DFT results

1. NbFeIrNi (Pmmm): r2SCAN lattice constant a 3.749 Å, lattice constant b 3.779 Å, lattice constant c 3.781 Å
2. In3Ga2AlAs6 (#5), Cd_In (site 1 of 2), 11.1% Cd doping: r2SCAN lattice constant a 13.24 Å, lattice constant b 5.847 Å, lattice constant c 8.346 Å, mean distance from the doped site to its 4 nearest neighbours 2.613 Å, change in volume per atom -0.214 %
3. V4CP2N (#164): r2SCAN lattice constant a 3.060 Å, lattice constant c 10.82 Å
4. VNbO4 (#51), Hf_Nb, 1 out of 4: r2SCAN lattice constant a 3.916 Å, lattice constant b 6.226 Å, lattice constant c 8.830 Å, mean distance from the doped site to its 5 nearest neighbours 2.024 Å, change in volume per atom 0.295 %
5. La2Cu4AlSn3 (#21), Zn_Sn (4-fold site), 1 out of 9: r2SCAN lattice constant a 6.233 Å, lattice constant b 6.226 Å, lattice constant c 10.52 Å, mean distance from the doped site to its 4 nearest neighbours 2.481 Å, change in volume per atom -1.196 %
6. AuO (P21/c): r2SCAN lattice constant a 5.897 Å, lattice constant b 3.785 Å, lattice constant c 5.640 Å, density 11.98 g/cm³, mean distance to the nearest neighbour 2.013 Å, β of the conventional cell 110.4 °
7. Hf5Pd3 (#123), Au_Pd (site 1 of 2), 1 out of 12: r2SCAN lattice constant a 3.258 Å, lattice constant c 14.47 Å, mean distance from the doped site to its 8 nearest neighbours 2.916 Å, change in volume per atom 0.596 %
8. TaSi6C7 (#160): r2SCAN lattice constant a 3.116 Å, lattice constant c 54.40 Å
9. Mg9InGa2 (#123), Si_Ga, 1 out of 8: r2SCAN lattice constant a 4.378 Å, lattice constant c 12.98 Å, mean distance from the doped site to its 12 nearest neighbours 3.043 Å, change in volume per atom -0.391 %
10. Sn2GeS2Se4 (#12): HSE06+D3 lattice constant a 14.03 Å, lattice constant b 3.682 Å, lattice constant c 8.897 Å, density 5.215 g/cm³, mean distance to the nearest neighbour 2.564 Å, β of the conventional cell 107.1 °
11. Fe4Pt3Ni (#123), Cu_Pt (site 2 of 2), 8.33% Cu doping: r2SCAN lattice constant a 2.687 Å, lattice constant c 14.61 Å, mean distance from the doped site to its 12 nearest neighbours 2.669 Å, change in volume per atom -0.822 %
12. Pt2GeSi2 (P21/m): r2SCAN lattice constant a 5.994 Å, lattice constant b 3.627 Å, lattice constant c 7.873 Å, density 10.08 g/cm³, mean distance to the nearest neighbour 2.414 Å, β of the conventional cell 92.25 °
13. PdCuP2O7 (C2): PBEsol (remark: not the ground state) lattice constant a 7.781 Å, lattice constant b 8.197 Å, lattice constant c 5.029 Å
14. SnSiGe2 (#25): r2SCAN lattice constant a 4.124 Å, lattice constant b 8.261 Å, lattice constant c 11.67 Å
15. SrCaTe4 (#125): r2SCAN lattice constant a 6.975 Å, lattice constant c 8.247 Å
16. BaLaAu4 (P6/mmm): r2SCAN lattice constant a 4.800 Å, lattice constant c 7.977 Å, density 11.10 g/cm³, mean distance to the nearest neighbour 2.988 Å, shortest distance between two atoms 2.771 Å
17. Th7Te12 (P-6): r2SCAN lattice constant a 12.57 Å, lattice constant c 4.385 Å
18. FeCo3Ni3 (R3m): PBEsol lattice constant a 2.448 Å, lattice constant c 42.44 Å, density 9.242 g/cm³, mean distance to the nearest neighbour 2.448 Å, shortest distance between two atoms 2.448 Å
19. RbKSc2S4 (#187), Lu_Sc, 1 out of 8: r2SCAN lattice constant a 3.851 Å, lattice constant c 14.87 Å, mean distance from the doped site to its 6 nearest neighbours 2.678 Å, change in volume per atom 0.958 %
20. MgVO3 (#63), Cl_O (2-fold site), 1 out of 18: HSE06 lattice constant a 5.291 Å, lattice constant b 10.24 Å, lattice constant c 5.249 Å, mean distance from the doped site to its nearest neighbour 2.303 Å, change in volume per atom 2.941 %
21. Pd7InGe2 (Fmmm), As substituting for Ge, 1 in 6: r2SCAN lattice constant a 5.707 Å, lattice constant b 5.710 Å, lattice constant c 19.90 Å, mean distance from the doped site to its 8 nearest neighbours 2.507 Å, change in volume per atom 0.187 %
22. In2Ga4As3Sb3 (P31m), Sn substituting for As, 1 in 9: r2SCAN lattice constant a 7.412 Å, lattice constant c 7.053 Å, mean distance from the doped site to its 4 nearest neighbours 2.667 Å, change in volume per atom 1.076 %
23. Ac2VAlO6 (#225), Pb_Al, 1 out of 4: r2SCAN lattice constant a 7.949 Å, mean distance from the doped site to its 6 nearest neighbours 2.061 Å, change in volume per atom 4.776 %
24. In3GaP4 (#160), Zn_In (site 2 of 6), 1 out of 18: r2SCAN lattice constant a 4.079 Å, lattice constant c 80.26 Å, mean distance from the doped site to its 4 nearest neighbours 2.377 Å, change in volume per atom -1.167 %